Computed values

Within r2SCAN+SOC, Ti substituting for Ta (Ti_Ta) in TaNb₄ (space group No. 87) (1-in-5 replacement) is found to have an electronic DOS in a window of about ±0.4 eV centered on the Fermi energy of 1.370 states/eV per atom.
Within PET-OMat-S (machine-learned potential), Bi substituting for Si (Bi_Si) in AlB2-type YSi₂ (1-in-16 replacement) is found to have a substitutional energy of 2.0 eV.
Within r2SCAN+D3(BJ), rhombohedral V₂O₃(101̄1) (6.0 Å thick film) is found to have a CBM depth below vacuum of 4.1 eV.
Within BLYP, Nb2MoAl9 (space group C2/m) is found to have an electronic DOS in a window of about ±0.4 eV centered on the Fermi energy of 0.256 states/eV per atom, a DOS spin polarization near E_F of 10.85 % and a largest single-site spin moment (m_max) of 0.370 Bohr magnetons.
Within DFT-PBEsol, Zr₆CO₂(101̄0) (space group No. 162) (19.5 Å thick film) is found to have a workfunction of 3.1 eV.
Within HSE03+SOC, RuWO₅(110) (space group No. 51) (4.0 Å thick film) is found to have a workfunction of 5.5 eV.
Within r2SCAN+D3(BJ), neutral H at an interstitial site (Hᵢ) in AlBr₄ (space group No. 2) (30-atom supercell) is found to have a maximum host-atom displacement of 0.096 Å.
Within hybrid DFT (HSE06), Pb₄SnSe₂Te₃(010) (space group No. 12) (4.4 Å thick film) is found to have a calculated min. direct gap of 1.782 eV.